r2SCAN gives the osmium telluride OsTe2 [Pnnm, orthorhombic] (remark: without LO-TO splitting) a highest phonon wavenumber at q = 0 (without LO–TO splitting) of 229 cm⁻¹.